Within HSE06, Ba2CaUO6 [P2_1/c, monoclinic] is found to have a computed min. direct gap of 4.15 eV and a computed electronic band gap E_g with SOC included of 3.81 eV.
Within r2SCAN, huntite CaMg3(CO3)4 is found to have a high-frequency dielectric constant ε_∞ of 2.64, a minimum optical phonon frequency at q = 0 of 62 cm^-1, a highest Γ-point phonon frequency including LO–TO splitting of 1622 cm^-1 and a mean wavenumber of the polar vibrational modes of 116 cm^-1.
the Mg2Pd3In(01-12) surface [R-3m, rhombohedral] was studied in r2SCAN, where its WF equals 3.93 eV.
Y4Ge2N [I4/mmm] was studied in r2SCAN, where its plasma frequency anisotropy ω_p,mid/ω_p,max along the principal axes equals 1, its solar-weighted absorptance of a planar surface equals 57 %, its daylight transmittance at a film thickness of 10 nm equals 32 %, its localised surface plasmon Q factor (−ε_1/ε_2) for 633 nm light equals 0.00, its reflectivity R(λ = 633 nm) equals 42 % and its difference in reflectivity between polarization directions at a wavelength of 633 nm equals 0 points.
the AuSi(301) surface [Pnma, orthorhombic] was studied in r2SCAN, where its surface energy σ equals 0.77 J m-2.
Mg3TeSe2 [Cc] was studied in AMSET without the carriers' screening of phonons (r2SCAN's bands fitted to HSE06's, with spin-orbit coupling), where its μ_p at 600 K from AMSET equals 2 cm²/(V s), its AMSET-calculated p-type power factor maximized over carrier concentration at 600 K equals 3.5 μW/(cm K²), its Seebeck coefficient calculated with AMSET at 600 K and a hole concentration of 10¹⁹ cm⁻³ equals 484 μV/K, its ZT_max (p-type, T = 600 K, κ_ph assumed) equals 0.18, its AMSET hole mobility along the second-best axis at 600 K equals 1 cm²/(V s) and its polar optical phonon scattering rate of holes in the pure crystal at 600 K equals 355.8 per ps.
Within HSE06, KNbO2(SeO4)·H2O [P2_1/c, monoclinic] is found to have a heat of formation of -1.54 eV per atom.
Within HSE06, Hg2PbSiP4 [I-4, tetragonal] is found to have a computed band gap E_g of 0.60 eV.
In4GeSb2Te [I-42m, tetragonal] was studied in r2SCAN+rVV10, where its density equals 5.59 g/cm3, its E_compound − E_competing phases equals 6 meV per atom and its atomization energy per atom equals 3.03 eV per atom.
Within r2SCAN, Ni7PdSn8 [P-1, triclinic] is found to have a heat of formation of -0.24 eV per atom.
schafarzikite-type NiSb2O4 was studied in r2SCAN+U+rVV10, where its four-phonon contribution to the total scattering rate of heat-carrying phonons at room temperature (BTE, r2SCAN+U) equals 23.0 % and its r2SCAN+U BTE phonon MFP at 50% thermal conductivity accumulation at room temperature equals 10.8 nm.
Ta2Fe3Be [R-3m] was studied in r2SCAN, where its magnetization M equals 0.00 Bohr magnetons per atom.
Within r2SCAN, La2YC6 [C2/m, monoclinic] is found to have a difference in reflectivity between polarization directions at a wavelength of 633 nm of 10 points.
the OsSbS(010) surface [P2_1/c, monoclinic] was studied in r2SCAN+rVV10, where its surface energy σ equals 1.49 J m-2.
Within r2SCAN, V4W3Al [Im-3m, cubic] is found to have a V/N of 14.3 A^3/atom.
Within HSE06, Mn3O2F4 [P4_2/mnm, tetragonal] is found to have a computed band gap E_g of 3.06 eV.
Tb2OCl3 [C2/m, monoclinic] was studied in r2SCAN+rVV10, where its bulk modulus B equals 45 GPa.
Within r2SCAN+rVV10, calibrated, honeycomb layered Na3Co2SbO6 is found to have an isomer shift δ(¹²¹Sb) of 7.14 mm/s.
Pd5CuP [P4/mmm, tetragonal] was studied in r2SCAN, where its magnetization M equals 0.00 Bohr magnetons per atom.
Zn3BeTe4 [P-43m] was studied in HSE06, where its computed band gap E_g equals 2.73 eV.
PbSe [Cmcm, orthorhombic] was studied in HSE06, where its computed min. direct gap equals 1.29 eV. In experiments on PbSe (rocksalt, Fm-3m), the smallest direct gap is 0.29 eV (300 K, direct).
Within r2SCAN, Ca2Ge3O8 [C2/m, monoclinic] is found to have a density of 4.68 g/cm3, an E_compound − E_competing phases of 18 meV per atom and an atomization energy per atom of 5.33 eV per atom.
ZnIn2SnP4 [I-42m] was studied in AMSET without the carriers' screening of phonons (r2SCAN's bands fitted to HSE06's, with spin-orbit coupling), where its POP share of the total hole scattering rate at 600 K (pure crystal) equals 89 %, its AMSET p-type PF_best/PF_worst at 600 K and the optimal doping for the best axis equals 1.0, its maximum p-type power factor along the best axis at 600 K from AMSET equals 44.4 μW/(cm K²), its AMSET electrical conductivity at 600 K for a hole concentration of 10¹⁹ cm⁻³ equals 69 S/cm and its μ_h (p = 10¹⁹ cm⁻³, 600 K, AMSET) equals 43 cm²/(V s).
Within r2SCAN, Na2PdO2 [Immm] is found to have a lattice thermal conductivity along the most conductive direction at room temperature (BTE, r2SCAN) of 44.97 W/(m K).